Li₄Pm₃TmTe₈ (#166) by HSE06 (remark: 4f levels left out) -> bandgap calculated with spin–orbit coupling (SOC) 1.12 eV
LaIr3P (I4mm) by r2SCAN -> bandgap calculated with spin–orbit coupling (SOC) 0.00 eV